DFT results

the Σ85 (920)[001] symmetric tilt grain boundary in fcc Rh by DFT-r2SCAN → radius of the largest interstitial hole, to the nearest nucleus 2.33 Å
Σ9 (110) twist grain boundary in bcc Mo by DFT-r2SCAN → radius of the largest interstitial hole, to the nearest nucleus 2.02 Å
Σ19 (116) symmetric tilt boundary about [1-10] in RhAl with the CsCl structure by DFT-r2SCAN → radius of the largest interstitial hole, to the nearest nucleus 2.11 Å
Σ99 (771)[1-10] STGB in FCC gold by DFT-r2SCAN (remark: a lower structure may exist; may depend on the cell's size) → radius of the largest interstitial hole, to the nearest nucleus 2.26 Å
the Σ3 (11 11 -1)/(115)[1-10] asymmetric tilt grain boundary in fcc Ir by DFT-r2SCAN → radius of the largest interstitial hole, to the nearest nucleus 2.15 Å
Σ7 (321)[-111] symmetric tilt grain boundary in bcc Nb by DFT-r2SCAN → radius of the largest interstitial hole, to the nearest nucleus 2.04 Å
Σ5 (210)[001] symmetric tilt grain boundary in CsCl-type NiAl by DFT-r2SCAN → radius of the largest interstitial hole, to the nearest nucleus 1.98 Å
[1-10] symmetric tilt Σ51(117) GB in face-centred cubic Cu by DFT-r2SCAN → radius of the largest interstitial hole, to the nearest nucleus 1.95 Å
the (121) twin boundary in C54 TiSi2, with a the shortest axis and c the longest by DFT-r2SCAN → radius of the largest interstitial hole, to the nearest nucleus 2.17 Å
(33-61) twin boundary of WC (WC structure) by DFT-r2SCAN → radius of the largest interstitial hole, to the nearest nucleus 2.07 Å
asymmetric 48° grain boundary (0 -1 0)/(3 -2 0) in δ-Ni2Si by DFT-r2SCAN (remark: may depend on the cell's size) → radius of the largest interstitial hole, to the nearest nucleus 2.00 Å
the asymmetric 52.2° grain boundary (3 -4 0)/(2 -11 10) (Σ75) in CsCl-type OsAl by DFT-r2SCAN → radius of the largest interstitial hole, to the nearest nucleus 2.24 Å
Σ11 (77-1)/(-5-57)[1-10] asymmetric tilt grain boundary in rock-salt TiN by DFT-r2SCAN → radius of the largest interstitial hole, to the nearest nucleus 2.20 Å
Σ19 (116)[1-10] symmetric tilt grain boundary in diamond-cubic Si by DFT-r2SCAN (remark: a lower structure may exist; may depend on the cell's size) → radius of the largest interstitial hole, to the nearest nucleus 2.79 Å
WSi2 (C11b), (312) twin boundary by DFT-r2SCAN → radius of the largest interstitial hole, to the nearest nucleus 2.21 Å
asymmetric 21.8° grain boundary (1 -5 3)/(1 -17 5) (Σ21) in CsCl-type IrAl by DFT-r2SCAN → radius of the largest interstitial hole, to the nearest nucleus 2.43 Å
Σ17 (530)[001] symmetric tilt grain boundary in C11b MoSi2 by DFT-r2SCAN → radius of the largest interstitial hole, to the nearest nucleus 2.14 Å
the (22-43)[1-100] symmetric tilt grain boundary in hcp Ru by DFT-r2SCAN → radius of the largest interstitial hole, to the nearest nucleus 2.12 Å
Σ5 (310)[001] symmetric tilt grain boundary in fluorite NiSi2 by DFT-r2SCAN → radius of the largest interstitial hole, to the nearest nucleus 2.58 Å
Σ7 (321)[-111] symmetric tilt grain boundary in CsCl-type RuAl by DFT-r2SCAN → radius of the largest interstitial hole, to the nearest nucleus 1.94 Å
Σ5 (001) twist grain boundary in fcc Al by DFT-r2SCAN → radius of the largest interstitial hole, to the nearest nucleus 2.11 Å
FCC Ag grain boundary (Σ17, symmetric tilt, rotation axis [001], boundary plane (410)) by DFT-r2SCAN → radius of the largest interstitial hole, to the nearest nucleus 2.34 Å
the asymmetric 52° grain boundary (-8 -3 1)/(4 1 1) in θ-CuAl2 by DFT-r2SCAN → radius of the largest interstitial hole, to the nearest nucleus 2.17 Å
the Σ61 (954)[-111] symmetric tilt grain boundary in bcc Ta by DFT-r2SCAN (remark: may depend on the cell's size) → radius of the largest interstitial hole, to the nearest nucleus 2.03 Å
the Σ59 (7-13)[11-2] symmetric tilt grain boundary in rock-salt TaC by DFT-r2SCAN → radius of the largest interstitial hole, to the nearest nucleus 2.28 Å
(20-23) twin boundary in TaN of WC structure type by DFT-r2SCAN (remark: a lower structure may exist) → radius of the largest interstitial hole, to the nearest nucleus 2.20 Å
MnP-type RhSi 42° (5 -1 2)/(2 -1 -1) asymmetric GB by DFT-r2SCAN (remark: a lower structure may exist) → radius of the largest interstitial hole, to the nearest nucleus 2.39 Å
asymmetric 46.4° grain boundary (12 -11 5)/(16 -3 -5) (Σ29) in bcc W by DFT-r2SCAN → radius of the largest interstitial hole, to the nearest nucleus 2.29 Å
asymmetric 43.2° grain boundary (5 -8 4)/(-10 -2 1) (Σ35) in L12 Ni3Si by DFT-r2SCAN (remark: may depend on the cell's size; without spin, though a magnetic state lies lower) → radius of the largest interstitial hole, to the nearest nucleus 1.94 Å
Σ19 (32-50)[0001] symmetric tilt grain boundary in hcp Hf by DFT-r2SCAN (remark: may depend on the cell's size) → radius of the largest interstitial hole, to the nearest nucleus 2.27 Å
the (22-43)[1-100] symmetric tilt grain boundary in hcp Re by DFT-r2SCAN (remark: may depend on the cell's size) → radius of the largest interstitial hole, to the nearest nucleus 2.16 Å
(211) twin boundary in rutile SnO2 by DFT-r2SCAN → radius of the largest interstitial hole, to the nearest nucleus 2.08 Å